Simulation summary

crystal; case; theory; remark; smallest-magnitude principal value of the ¹⁷O hyperfine tensor [MHz]; ¹⁷O A-tensor eigenvalue of intermediate magnitude [MHz]; ¹⁷O principal hyperfine coupling constant (largest in magnitude) [MHz]; A_iso^core(¹⁷O) [MHz]
low quartz (silicon dioxide); boron replacing silicon paired with boron replacing silicon, charge -1, spin 1/2, about C1 symmetry, nucleus: O with 1 B at 1.43 Å and 1 Si at 1.59 Å, 2.39 Å from the atom with the most spin; HSE06 hybrid DFT; -; 4.53; 4.64; -26.8; 8.42
baddeleyite-type hafnium dioxide; chromium replacing hafnium, charge +2, spin 1, about C1 symmetry, nucleus: O with 3 Hf at 2.15 to 2.20 Å and 1 O at 2.38 Å, 2.96 Å from the atom with the most spin; HSE06 hybrid DFT; a lower, rearranged state exists; 35.1; 35.4; -148; 51.9